DFT results

We ran HSE on the V(O)-Ca(Al) complex in corundum (alumina) (charge 0, spin 1/2, about C1 symmetry, nucleus: O with 4 Al at 1.91 to 1.97 Å, 4.22 Å from the atom with the most spin) and found that its integrated p spin density inside the atomic PAW sphere is 0.018 electrons. We ran HSE on the point defect Sb(N) in aluminum nitride (AlN) (charge -1, spin 1/2, about Cs symmetry, nucleus: N with 4 Al at 1.84 to 1.90 Å, 3.22 Å from the atom with the most spin) and found that its integrated p spin density inside the atomic PAW sphere is 0.025 electrons. When the Li(i)-C(O) complex in monoclinic hafnium oxide in P21/c (charge 0, spin 1/2, on the O site with 4 Hf at a mean 2.20 Å, about C1 symmetry, nucleus: O with 4 Hf at 2.12 to 2.28 Å, 2.72 Å from the atom with the most spin) is calculated with HSE, the integrated p spin density inside the atomic PAW sphere is 0.018 electrons. When the H(i)-Sc(Hf) complex in HZO (HfZrO4) in Pc (polar orthorhombic phase, Hf and Zr in alternate (001) planes, charge +1, spin 1/2, about C1 symmetry, nucleus: O with 2 Zr at 2.04 to 2.14 Å and 1 Hf at 2.15 Å, 2.77 Å from the atom with the most spin) is calculated with HSE, the integrated p spin density inside the atomic PAW sphere is 0.021 electrons.